{"formula": "kagome Fe3Sn2", "sg": "R-3m", "case": "vacancy: Fe", "xc": "two-component LDA", "share of the positron within 2 Å of the missing Fe [%]": 62}